Computed values

* LaHfRh2 (space group P4/mmm), (110) surface, 6.9 Å film: HSEsol electronic density of states near the Fermi level (within about 0.2 eV) 0.608 states/eV per atom
* Al₆Ga₂Co (space group Immm), (001)-oriented surface, 6.2 Å film: r2SCAN electronic density of states near the Fermi level (within about 0.2 eV) 0.340 states/eV per atom
* YTe2, (100) film, about 11 Å thick, with S for the outermost Te: HSEsol (remark: doubtful) electronic density of states near the Fermi level (within about 0.2 eV) 0.182 states/eV per atom
* Ta₂TiGe₃Si₃ (space group C2), (001)-oriented surface, 13.3 Å film: PBEsol electronic density of states near the Fermi level (within about 0.2 eV) 0.616 states/eV per atom
* Ti₅Sb (space group Cmmm): LDA electronic density of states near the Fermi level (within about 0.2 eV) 1.194 states/eV per atom
* V5WRu4 (space group P4/mmm), (110) surface, 4.2 Å film: HSE06 (remark: doubtful) electronic density of states near the Fermi level (within about 0.2 eV) 0.646 states/eV per atom
* eta-Sn₄Au (space group Ccce), (100)-oriented surface, 13.1 Å film: r2SCAN (remark: doubtful: the k-mesh, or the interpolation on it, may be too coarse) electronic density of states near the Fermi level (within about 0.2 eV) 0.496 states/eV per atom
* FeMnTi₂ (space group P4/mmm), (110)-oriented surface, 6.2 Å film: PBEsol electronic density of states near the Fermi level (within about 0.2 eV) 1.095 states/eV per atom, electron spin polarization in an energy window around E_F -41.17 %, maximum site-projected spin moment 2.123 μB
* Ga₂In₃Mg₄ (space group C2/m): MS-B86bl electronic density of states near the Fermi level (within about 0.2 eV) 0.408 states/eV per atom
* InCuPd₄ (space group C2/m), (010)-oriented surface, 7.6 Å film: HSE06 (remark: doubtful) electronic density of states near the Fermi level (within about 0.2 eV) 0.322 states/eV per atom
* Ru₅NbTi₄ (space group P4/mmm): r²SCAN-L electronic density of states near the Fermi level (within about 0.2 eV) 0.406 states/eV per atom
* Cr₄Mo (space group I4/m), (100)-oriented surface, 9.7 Å film: MS0 electronic density of states near the Fermi level (within about 0.2 eV) 0.823 states/eV per atom
* IrNiO4, (001) film, about 10 Å thick (on the ordered crystal's own axes): LDA electronic density of states near the Fermi level (within about 0.2 eV) 0.728 states/eV per atom, maximum site-projected spin moment 0.001 μB
* NiRu₅ (space group R32), (101̄0)-oriented surface, 8.0 Å film: r2SCAN electronic density of states near the Fermi level (within about 0.2 eV) 1.377 states/eV per atom
* InCu₂Sc₂ (space group P4/mbm), (100)-oriented surface, 10.7 Å film: PBEsol electronic density of states near the Fermi level (within about 0.2 eV) 0.941 states/eV per atom
* CoRh₄ (space group C2/m), (001)-oriented surface, 11.2 Å film: LDA electronic density of states near the Fermi level (within about 0.2 eV) 1.743 states/eV per atom, electron spin polarization in an energy window around E_F -7.38 %, maximum site-projected spin moment 1.533 μB